First-principles data

r2SCAN on HSE06 geometries gives As on C's site next to Mg on C's site in C in Fd-3m (charge 0, spin 1/2, about C3v symmetry, nucleus: C with 3 C at 1.48 to 1.57 Å and 1 Mg at 1.82 Å, 2.48 Å from the atom with the most spin, mean of 3 alike) (remark: in a test radical the isotropic part was over 25% off the all-electron value) an isotropic ¹³C hyperfine coupling a of 52.8 MHz and an axial ¹³C hyperfine coupling b (A∥ = a + 2b) of 17.9 MHz.